Simulation summary

Task: estimate the r²SCAN result for Al3Au4 [I4/mmm].
Answer: mass density 12.51 g/cm³, mean nearest-neighbor separation 2.627 Å, lattice constant a 3.475 Å, c-axis lattice parameter 19.10 Å and ⟨dNN⟩ (Au site, 12-fold coordination) 2.926 Å